Computed values

With r2SCAN+rVV10, we obtain for monoclinic Y2BrCl2 in C2/m, No. 12 a pressure derivative of the band gap of -24.3 meV/GPa, a theoretical hydrostatic deformation potential of the gap (dE_g/dlnV) of 0.87 eV, a theoretical direct band gap deformation potential ∂E_g,dir/∂ln V of 0.42 eV and a bulk modulus of 35.7 GPa. Calculations on tetragonal Pt3NiFe2 in P4/mmm, No. 123 with r2SCAN+SOC yield a MAE per unit volume of 4.80 MJ/m³, a magnetocrystalline energy of 0.82 meV per magnetic atom, a magnetocrystalline anisotropy field μ₀H_A of 9.9 T, a magnetic hardness parameter κ of 2.02, an upper limit of the energy product of 293 kJ/m³ and a net spin magnetization of 1.21 T. Calculations on rhombohedral Zn6IrNiSr2 in R-3m, No. 166 with DFT (r2SCAN) yield a reflectivity at 450 nm of 42 %, a reflectivity at 550 nm of 43 %, a reflectivity at 633 nm of 42 % and a reflectivity at 650 nm of 43 %. With DFT (r2SCAN), we obtain for La12GeSi6 in Im-3 a first-neighbor distance r(Si–Si) of 2.34 Å, a d_NN(La–Si) of 2.99 Å and a d_NN(La–Ge) of 3.66 Å. Calculations on A15 RhV3 with DFT (r2SCAN) yield an unscreened Drude plasma energy of 3.76 eV, a lowest plasmon energy of 10.89 eV, a localized surface plasmon resonance quality factor −ε_1/ε_2 at 633 nm of 0.36, a solar energy absorption of an opaque layer of 32 %, a T_vis of a 10 nm film of 12 % and a ⟨ε_2^inter⟩ (800–2500 nm) of 70. With DFT (r2SCAN), we obtain for hexagonal Ag2Mg3Ba in P6/mmm, No. 191 an optical absorption per unit volume of a small spherical particle in water between 400 and 700 nm of 25 μm²/μm³ and an optical absorption per unit volume of a small spherical particle in water between 700 and 1350 nm of 3.7 μm²/μm³. Calculations on orthorhombic BaH2Br4 in Fdd2, No. 43 with r2SCAN+rVV10 yield a d_NN(H–Br) of 1.57 Å and a d_NN(Ba–Br) of 3.22 Å. With r2SCAN+rVV10, we obtain for tetragonal BiLa2CaN in P4/mmm, No. 123 an unscreened Drude plasma energy of 4.32 eV, a lowest unscreened intraband plasma energy over electric-field directions of 4.23 eV, a lowest plasmon energy of 1.90 eV, an above-plasmon transparency window width of 0.00 eV, a solar energy absorption of an opaque layer of 53 % and a T_vis of a 10 nm film of 74 %.